Simulation summary

Crystal, System, Theory, Remark, Result
SnS-type SnSiSeTe monolayer in which Si and Se sit on the upper side and Sn and Te on the lower side, relaxed from a polar initial structure, DFT-PBEsol, not checked against measurements; the polarization's branch is taken from another method; another form is lower than the polar one, 2D polarisation P∥ parallel to the layer 368 pC/m; effective charge per metal atom averaged over the polar displacement 4.9 e
SnS-type monolayer Pb2SeTe with Pb and Se in the upper half and Pb and Te in the lower half, relaxed from a polar initial structure, HSE06 on r²SCAN+rVV10 geometries, not checked against measurements, "2D polarisation P∥ parallel to the layer 122 pC/m; out-of-plane electrostatic potential difference Δφ, vacuum above minus below 0.158 V; effective charge per metal atom averaged over the polar displacement 4.6 e"